First-principles data

Formula & System & Method & Remark & Result \\
\hline
low-density a-InGaZnO$_4$ model with ρ = 4.75 g·cm⁻³ & Ga atom (neighbours O at 1.82, 1.85, 1.88 and 1.96 Å; nearest metal In at 2.94 Å; 2.52 Å from the defect) at interstitial H (charge +1; as a hydroxyl; nearest metals Zn at 2.4 Å, Ga at 2.5 Å, Ga at 2.6 Å, In at 2.8 Å and In at 3.0 Å) & LAK ΔSCF on r2SCAN geometries & not checked against measurements; a learned potential made the glass; includes a lasting rearrangement of the glass; without the cell's charged background, about 0.2 eV higher per unit of positive charge & gallium 2p core-level binding energy minus its mean value in the film without defects 1.01 eV \\
In-Ga-Zn oxide (amorphous, 1:2:1 metal atomic ratio) & nearest metal to an H on metal at an O vacancy holding one H (charge -1; with two electrons trapped on metals) & r2SCAN ΔSCF & not checked against measurements; a learned potential made the glass; without the cell's charged background, about 0.2 eV higher per unit of positive charge; some sites may ionize in a larger cell; some sites aren't minima in HSE06; some sites include a lasting rearrangement of the glass; most sites are probably less stable than at charge +1 & site-averaged Ga 2p CLS (8 Ga sites, site BE minus mean Ga BE in the defect-free film) -0.30 eV; lowest Ga 2p chemical shift from the mean gallium binding energy in the defect-free film (8 sites where the atom is gallium) -0.60 eV; Ga 2p core-level binding energy shift relative to the Ga average in the defect-free film (maximum over 8 sites where the atom is Ga) -0.09 eV \\
amorphous Ga$_2$O$_3$ & Ga atom (neighbours O at 1.86, 1.87, 1.88 and 1.90 Å; nearest metal Ga at 2.89 Å; 2.11 Å from the defect) at an O vacancy (charge +2; the missing O was bonded to 3 Ga; nearest metals Ga at 1.9 Å, Ga at 2.0 Å, Ga at 2.1 Å, Ga at 2.7 Å and Ga at 2.9 Å) & LAK ΔSCF on r2SCAN geometries & not checked against measurements; a learned potential made the glass; without the cell's charged background, about 0.2 eV higher per unit of positive charge & gallium 2p core-level binding energy minus its mean value in the film without defects 0.59 eV \\
amorphous In-Ga-Zn oxide (In:Ga:Zn = 2:1:2) & Ga atom (with a share of the trapped electrons; neighbours O at 1.88, 1.97, 2.16 and 2.35 Å; nearest metal Zn at 2.65 Å; 1.62 Å from the defect) at an O vacancy (charge 0; the missing O was bonded to 1 In, 1 Ga and 1 Zn; nearest metals Ga at 1.6 Å, Zn at 1.6 Å, In at 2.0 Å, In at 3.5 Å and Ga at 3.6 Å) & HSE06 ΔSCF on r2SCAN geometries & not checked against measurements; a learned potential made the glass & gallium 2p core-level binding energy minus its mean value in the film without defects -0.40 eV \\
a-In-Ga-O (cation ratio In:Ga = 3:1) & Ga atom (with a share of the trapped electrons; neighbours O at 1.88, 1.90 and 1.93 Å; nearest metal In at 2.69 Å; 1.7 Å from the defect) at an O vacancy holding one H (charge -1; as H on metal; the missing O was bonded to 1 In and 2 Ga; nearest metals Ga at 1.7 Å, Ga at 1.9 Å, In at 2.0 Å, In at 3.2 Å and Ga at 3.2 Å) & LAK ΔSCF on r2SCAN geometries & not checked against measurements; a learned potential made the glass; it may ionize in a larger cell; metals trap two of the electrons, and in HSE06 such forms are almost never as stable as charge +1; without the cell's charged background, about 0.2 eV higher per unit of positive charge & gallium 2p core-level binding energy minus its mean value in the film without defects -0.79 eV \\
a-In-Ga-O (cation ratio In:Ga = 1:5) & metal atom (of those within 4 Å) whose 1s level changes most at interstitial H (charge +1) & LAK ΔSCF on r2SCAN geometries & not checked against measurements; a learned potential made the glass; without the cell's charged background, about 0.2 eV higher per unit of positive charge; some sites include a lasting rearrangement of the glass & site-averaged Ga 2p CLS (7 Ga sites, site BE minus mean Ga BE in the defect-free film) 0.21 eV; lowest Ga 2p chemical shift from the mean gallium binding energy in the defect-free film (7 sites where the atom is gallium) -0.13 eV; Ga 2p core-level binding energy shift relative to the Ga average in the defect-free film (maximum over 7 sites where the atom is Ga) 0.73 eV; average Ga 2p chemical shift for gallium bonded to 4 O (4 sites, relative to the mean gallium binding energy in the defect-free film) 0.17 eV; average Ga 2p chemical shift for gallium bonded to 5 O (3 sites, relative to the mean gallium binding energy in the defect-free film) 0.26 eV \\
a-Ga-Zn-O (cation ratio Ga:Zn = 1:1) & Ga atom (with a share of the trapped electrons; neighbours O at 1.86, 1.87 and 1.88 Å; nearest metal Ga at 2.51 Å; 1.59 Å from the defect) at an O vacancy (charge 0; the missing O was bonded to 2 Ga and 2 Zn; nearest metals Ga at 1.4 Å, Ga at 1.6 Å, Zn at 2.3 Å, Zn at 2.8 Å and Zn at 2.9 Å) & LAK ΔSCF on r2SCAN geometries & not checked against measurements; a learned potential made the glass & gallium 2p core-level binding energy minus its mean value in the film without defects -0.48 eV \\
amorphous In-Ga-Zn oxide (In:Ga:Zn = 1:3:2) & Ga atom (neighbours O at 1.81, 1.82 and 1.84 Å; H at 1.72 Å; nearest metal Zn at 2.94 Å; 1.72 Å from the defect) at an O vacancy holding one H (charge +1; as H on metal; the missing O was bonded to 1 In and 2 Ga; nearest metals Ga at 1.9 Å, Ga at 1.9 Å, In at 2.7 Å, Zn at 3.4 Å and In at 3.5 Å) & HSE06 ΔSCF on r2SCAN geometries & not checked against measurements; a learned potential made the glass; without the cell's charged background, about 0.2 eV higher per unit of positive charge & gallium 2p core-level binding energy minus its mean value in the film without defects 0.53 eV \\
In-Ga-Zn oxide (amorphous, 1:3:6 metal atomic ratio) & Ga atom (with a share of the trapped electrons; neighbours O at 1.82, 1.85 and 2.00 Å; nearest metal Ga at 2.53 Å; 1.67 Å from the defect) at an O vacancy (charge 0; the missing O was bonded to 1 In, 2 Ga and 1 Zn; nearest metals Ga at 1.6 Å, Ga at 1.7 Å, Zn at 1.8 Å, In at 2.8 Å and Ga at 3.2 Å) & LAK ΔSCF on r2SCAN geometries & not checked against measurements; a learned potential made the glass & gallium 2p core-level binding energy minus its mean value in the film without defects -0.15 eV \\
a-Ga-Zn-O (cation ratio Ga:Zn = 2:1) & nearest metal to an H on metal at an O vacancy holding one H (charge -1; with two electrons trapped on metals) & HSE06 ΔSCF on r2SCAN geometries & not checked against measurements; a learned potential made the glass; without the cell's charged background, about 0.2 eV higher per unit of positive charge; most sites are probably less stable than at charge +1 & site-averaged Ga 2p CLS (4 Ga sites, site BE minus mean Ga BE in the defect-free film) -0.43 eV; lowest Ga 2p chemical shift from the mean gallium binding energy in the defect-free film (4 sites where the atom is gallium) -0.89 eV; Ga 2p core-level binding energy shift relative to the Ga average in the defect-free film (maximum over 4 sites where the atom is Ga) 0.00 eV \\
a-In-Ga-O (cation ratio In:Ga = 1:2) & Ga atom (neighbours O at 1.84, 1.85 and 1.87 Å; H at 1.56 Å; nearest metal Ga at 2.96 Å; 1.56 Å from the defect) at an O vacancy holding two H (charge 0; as two H on metals; the missing O was bonded to 4 Ga; nearest metals Ga at 1.6 Å, Ga at 2.1 Å, Ga at 2.3 Å, Ga at 2.3 Å and Ga at 3.2 Å) & HSE06 ΔSCF on r2SCAN geometries & not checked against measurements; a learned potential made the glass & gallium 2p core-level binding energy minus its mean value in the film without defects -0.17 eV \\
amorphous Al2O3 on amorphous In3GaZn2O8 & Ga atom (bonded to 3 O at 1.83 to 1.86 Å and 1 In at 2.71 Å; 1.8 Å from the defect's centre; 1.1 Å into the amorphous In3GaZn2O8 from the interface) at an O vacancy (charge 0; 0.1 Å into the amorphous In3GaZn2O8 from the interface) in a stack & PBEsol ΔSCF on HSE06 geometries & atoms' shifts narrowly missed their lab check; one small model of the interface; not converged with the cell's size & Ga 2p core-level shift with respect to the mean binding energy in the interior of a-In$_3$GaZn$_2$O$_8$ without the defect -0.50 eV; Ga 2p ΔBE (initial-state part, ref. mean BE inside a-In$_3$GaZn$_2$O$_8$ without the defect) -0.04 eV; Ga 2p final-state shift, referenced to the mean peak position in the interior of the pristine amorphous In$_3$GaZn$_2$O$_8$ -0.46 eV \\